Calculated properties

bare monoclinic WO3(001), ordered monolayer of the phosphonic acid C11H25O4P (R-PO(OH)2 → RPO3H* + H*, R = 11-hydroxyundecyl, H* on a surface anion), 3.69 molecules per nm², 2 per cell | rev-vdW-DF2 (remark: this kind of calculation missed its lab check; such changes were mostly too negative; protons moved, so the layer isn't quite the equation's product) | coating-induced vacuum level shift without band bending: -1.78 eV
gaseous Ru(dmae), name: (2-dimethylaminoethoxo)ruthenium | ωB97M-V//ωB97X-D3(BJ) (remark: not checked against measurements; not a one-electron transition, so may not be a spectrum's first strong band) | anion vertical detachment energy: 0.48 eV
tetragonal (P42/nmc) HfO₂:Sc with Sc at a cation-site fraction of 6.25% and compensating V_O at an O-site fraction of 1.56%, polar-phase (111) in-plane lattice, ε_∥ = +2%, this phase in its lowest-energy epitaxial orientation, single quasirandom Hf₃₀Sc₂O₆₃ supercell | DFT-r2SCAN (remark: not checked against measurements; the tetragonal cell is distorted, and is tetragonal only on average) | ⟨ε_∞⟩: 4.63
gas-phase dissociative electron attachment e⁻ + Cu(dmap)2 → Cu(dmap)⁻ + dmap, dmap: 1-dimethylamino-2-propoxo | PBE0-D3(BJ)//ωB97X-D3(BJ) (remark: not checked against measurements) | 0 K thermochemical limit for the reaction: 3.13 eV
gaseous Ti(SiH3)4⁺, doublet, rearranged, cation of: tetrakis(silyl)titanium | ωB97X-D3(BJ) | zero-point energy E_ZP: 2.823 eV
one Re atom on free-standing graphene with a divacancy whose 4 rim atoms are replaced by N | HSE06+rVV10 on r2SCAN+rVV10 geometries (remark: not checked against measurements; leaving the opening costs more; this method shows no barrier at that structure) | E_b for penetration through the sheet, from the landing site: -0.01 eV
bare NiSi(010), in the setting Pnma, whose b is the shortest axis, surface Ni atom (bonded to 4 Si, and to Cl of the adsorbate; 0.2 Å above the adsorbate-free surface's top heavy atom) beside reacted GaCl3 (split into Cl2Ga (on Ni and Si) and Cl (on Si)), coverage 0.89 per nm² | r2SCAN+rVV10 (remark: the thin slab distorts; the surface is metastable, as it has a lower form; other products may be lower) | shortest Ni–Si bond length: 2.22 Å | longest Ni–Si bond length: 2.34 Å | d(Ni–Cl_ads): 2.32 Å
tetragonal (P42/nmc) HfO₂:La with La at a cation-site fraction of 12.5% and compensating V_O at an O-site fraction of 3.12%, polar-phase (001) in-plane lattice, ε_∥ = -2%, this phase in its lowest-energy epitaxial orientation, single quasirandom Hf₂₈La₄O₆₂ supercell | r2SCAN+rVV10 (remark: the tetragonal cell is distorted, and is tetragonal only on average) | Born effective charge Z* of La (average): 4.24 e | Born effective charge Z* of Hf (average): 5.20 e | Born effective charge Z* of O (average): -2.62 e
I-adsorbed Cu(100) (θ = 11.8 I/nm², initially adsorbate-free surface), surface area of 1.01 nm² per cell | RPBE//r2SCAN+rVV10 (remark: a rebuilt layer, which a real surface needn't reach; r2SCAN+rVV10 missed its lab check on level shifts) | φ: 5.54 eV | work function change relative to the unmodified surface: 1.20 eV
net deposition reaction Ta(CH₃)₃Cl₂ (g) + 9⁄4 SiH₃CH₃ (g) -> TaSi₂ (s) + 1⁄4 SiCl₂ (g) + 21⁄4 CH₄ (g) + 3⁄2 HCl (g) | rev-vdW-DF2 (remark: this method missed its lab check, putting depositions too far uphill) | ΔE_elec of reaction: -3.27 eV | Gibbs free energy change at 200 °C for gaseous reactants and products each at 1 bar: -4.76 eV | Gibbs free energy change at 300 °C for gaseous reactants and products each at 1 bar: -5.12 eV | Gibbs free energy change at 400 °C for gaseous reactants and products each at 1 bar: -5.47 eV
adsorption layer of NH₂ on the (101̄1) facet of hexagonal MoSi₂ with silicon termination, in-plane cell area 1.07 nm² | rev-vdW-DF2 (remark: not checked against measurements; the surface itself rearranges; may be far too high, as forms that rebuild the surface were set aside) | average formation energy per adsorbed species at 16.9 per square nanometre, relative to NH₃ and H₂ in the gas phase: -0.14 eV
isolated system of one neutral argon atom and one neutral bismuth atom, spin-polarized (unrestricted), lowest state found | scalar-relativistic r2SCAN | expectation value of the S² operator with the atoms 3.5 Å apart: 3.75 | expectation value of the S² operator with the atoms 3.75 Å apart: 3.75
a-HfO₂ on a-InGa₃Zn₂O₈, added C atom (bonded to 1 H at 1.10 Å, 2 O at 1.39 to 1.42 Å and 1 Ga at 2.04 Å; 0.9 Å into the amorphous InGa3Zn2O8 from the interface) at C on O's site with added H (charge +3; 0.7 Å into the amorphous InGa3Zn2O8 from the interface) in a stack | DFT-HSE06 (remark: one small model of the interface; includes a wider rearrangement of the stack; atoms move off their sites; a lower structure may be missing) | ground-state intrinsic atomic orbital charge q_IAO of C: 0.00 e
the gas-phase dissociative electron attachment e⁻ + AlCl2(StBu) → AlCl(StBu) + Cl⁻ | r2SCAN-D4//ωB97X-D3(BJ) (remark: not checked against measurements) | 0 K thermochemical limit for the reaction: 1.32 eV
free-standing wurtzite (P6_3mc) GaN(112̄0) slab with 10 cation layers, HCl uptake: 1 per 29 Å² per face | r2SCAN+rVV10 (remark: not checked against measurements) | (d_1,2 − d_bulk)/d_bulk for cation planes numbered from the surface (mean over both sides of the slab): -6.2 % | (d_2,3 − d_bulk)/d_bulk for cation planes numbered from the surface (mean over both sides of the slab): 1.1 % | (d_3,4 − d_bulk)/d_bulk for cation planes numbered from the surface (mean over both sides of the slab): -0.3 % | (d_4,5 − d_bulk)/d_bulk for cation planes numbered from the surface (mean over both sides of the slab): -0.1 % | (d_5,6 − d_bulk)/d_bulk for cation planes numbered from the surface (mean over both sides of the slab): 0.0 %
gaseous Mo(O)H, name: hydridooxomolybdenum | ωB97M-V//ωB97X-D3(BJ) | energy of the relaxed cation relative to the cation at the neutral geometry: -0.18 eV
SiO₂ (silicon(IV) oxide) in No. 152, α-quartz prototype, biaxial tensile loading, ε_xx = ε_yy, σ_zz = 0, z ⊥ (112̄0) | DFT-PBEsol (remark: past the first instability in r2SCAN) | mean in-plane true stress σ_∥ (biaxial ε = 26%): 40.2 GPa
a-Si₃N₄ with 4.3 NH₂/nm² and 4.3 NH/nm², MoO2Cl2 adsorbed on a full inhibitor layer of CF3C2H4SH (bound by CF3C2H4SH + NH2* → C3H4SF3* + NH3; 3.4 per nm²), less one molecule per cell,, A = 1.16 nm² per cell | rev-vdW-DF2//r2SCAN+rVV10 (remark: not checked against measurements; one patch of a glass that a learned potential made; the reference layer relaxed to a lower form; the slab has a lower form) | adsorption energy of the intact molecule, negative when bound: -0.67 eV
gas-phase dissociative electron attachment e⁻ + HtBu-amd → (CH3)3CNHC(CH2)NC(CH3)3⁻ + H, parent molecule: N,N'-di-tert-butylacetamidine | B2GP-PLYP-D3(BJ)//ωB97X-D3(BJ) (remark: not checked against measurements) | 0 K thermochemical limit for the reaction: 2.66 eV
silicon (100)-(2×1) surface, dimer dangling bonds each saturated by one H, reaction Si-H* + SiMe3(OMe) → Si-SiMe3* + MeOH (ligand exchange on a hydrogen-ended surface), A = 1.18 nm² per surface cell | RPBE//r2SCAN+rVV10 (remark: not checked against measurements) | activation barrier relative to the adsorbed state: 2.21 eV | transition-state energy relative to the separated reactants: 2.51 eV | reverse barrier from the adsorbed products: 1.30 eV | overall energy barrier including desorption (largest rise from any state to a later one): 2.51 eV
C substituting for one Si atom at a depth of 4.6 Å in Si/Ti-terminated C54-TiSi₂(131), a < b < c setting, C relaxes off-site | rev-vdW-DF2 (remark: this method missed its lab check on pure metals) | ΔE_f(C_Si) vs. CH₄(g) − 2 H₂(g) and solid Si: 4.09 eV
H_i defect in amorphous In-Ga-Zn oxide, cation ratio In:Ga:Zn = 3:2:1 | DFT-r2SCAN (remark: a learned potential made the glass; probably too shallow; leaves out levels buried in the valence band) | site-to-site standard deviation of the filled Kohn-Sham H level, q = -1: 0.18 eV
gas-phase reaction Ga(iPr)3 → GaH(iPr)2 + propene | ωB97M-V//PBE0-D3(BJ) (remark: this method missed its lab check) | ΔH‡ (298 K), one step: 136.2 kJ/mol | one-step Gibbs energy of the transition state relative to the reactants at 298 K and 1 bar: 139 kJ/mol | one-step Gibbs energy of the transition state relative to the reactants at 500 K and 1 bar: 140 kJ/mol | one-step Gibbs energy of the transition state relative to the reactants at 700 K and 1 bar: 141 kJ/mol
ZrO₂:Be (Pca2₁, 6.25% cation-site substitution, 3.12% of O sites vacant for charge balance), zero external stress, one Zr₃₀Be₂O₆₂ SQS supercell, one domain, index 1 for the long axis and 3 for the polar axis, pointing along P relative to fluorite | DFT-HSE06 (remark: not checked against measurements) | piezoelectric strain constant d33: -0.5 pm/V | piezoelectric strain constant d31: -3.8 pm/V | piezoelectric strain constant d32: -2.0 pm/V | piezoelectric strain constant d15: -3.4 pm/V | piezoelectric strain constant d24: 6.9 pm/V | piezoelectric strain coefficient d33,f of a laterally clamped film, along c: -2.17 pm/V
bare cubic TaN(100), distorted, Cl atom (in Cl2HSi; bonded to Si, and to Ta of the surface; one of 2 alike) of reacted SiHCl3 (split into Cl2HSi (on Ta) and Cl (on Ta)), coverage 0.65 per nm² | r2SCAN ΔSCF on r2SCAN+rVV10 geometries (remark: its lab check passed, but had no case like this; the thin slab distorts; the surface is metastable, as it has a lower form; the slab is probably too thin, so it may be 0.4 eV off; other products may be lower) | Cl 2p3/2 core-level binding energy relative to E_F (calibrated against one experimental peak): 200.35 eV
low-density a-InGaZnO₄ (ρ = 5.53 g/cm³), In atom (bonded to 5 O; 3.74 Å from the defect) at an O vacancy holding one H (charge +1; as H on metal; the missing O was bonded to 3 Ga and 1 Zn; nearest metals Ga at 2.1 Å, Zn at 2.2 Å, Ga at 2.4 Å, Ga at 2.5 Å and Ga at 3.1 Å) | LAK on r2SCAN geometries (remark: such values missed their lab check, which had only other elements; a learned potential made the glass; the structure isn't a minimum in HSE06) | QCC C_Q for In-115: 238 MHz
Os2Al3 in I4/mmm, 0.2 at.% excess Os | r2SCAN + dilute-defect thermodynamics (remark: this method missed its lab check on diffusion in compounds; uses lower magnetic states in which it wasn't relaxed) | c-axis effective activation energy for diffusion mediated by Al vacancies at 300 °C, E_f + E_m: 4.21 eV
YAl₃N₄ in No. 8, tantalum substituting for aluminum, ordered compound, not a random alloy, Wyckoff site 2a, 4 × N at d_avg = 1.95 Å | DFT-HSE06 | distance between Ta and its nearest neighbor N in the +2 charge state: 1.91 Å | off-center displacement of Ta (charge state +2): 0.06 Å | distance between Ta and its nearest neighbor N in the +1 charge state: 1.93 Å | off-center displacement of Ta (charge state +1): 0.15 Å | distance between Ta and its nearest neighbor N in the 0 charge state: 1.93 Å | off-center displacement of Ta (charge state 0): 0.24 Å
amorphous indium-zinc oxide (2:1 In:Zn), O atom (bonded to 4 In; 3.44 Å from the defect) at an O vacancy (charge 0; the missing O was bonded to 3 In; nearest metals In at 1.7 Å, In at 1.8 Å, In at 2.8 Å, In at 3.3 Å and In at 3.7 Å) | DFT-r2SCAN (remark: such values missed their lab check; a learned potential made the glass) | ¹⁷O NMR quadrupolar coupling parameter C_Q: -2.11 MHz | electric field gradient asymmetry parameter: 0.20
CoSi2, B step (close-packed, with a triangular microfacet) on the (111) surface, fluorite structure, unreconstructed, terrace ending in a whole Si-Co-Si layer, one layer high, from the vicinal (221) surface with terraces 10.8 Å wide, second lowest-energy edge termination in PBEsol at midway chemical potentials, whose least coordinated atom is Si with 4 neighbours, with 1 more Si atom per period than the crystal and its terraces would have | LDA on rescaled PBEsol geometries (remark: rough, as it depends on the slab's thickness; such dipoles came out smaller than the few measured ones) | step-edge dipole p_step per unit cell along the step (positive if the work function drops): -0.037 D
Ce-substituted HfO₂ with the tetragonal P42/nmc structure and an Ce cation fraction of 6.25%, polar-phase (001) in-plane lattice, ε_∥ = -3%, this phase in its lowest-energy epitaxial orientation, single quasirandom Hf₃₀Ce₂O₆₄ supercell | r2SCAN+rVV10 (remark: not checked against measurements) | shortest edge length of the pseudo-cubic unit cell: 4.895 Å | intermediate pseudo-cubic cell parameter: 5.094 Å | longest pseudocubic lattice parameter: 5.246 Å
isolated system of one neutral iron atom and one neutral selenium atom, spin-polarized (unrestricted), lowest state found | scalar-relativistic r2SCAN | expectation value of the S² operator with the atoms 2 Å apart: 6.05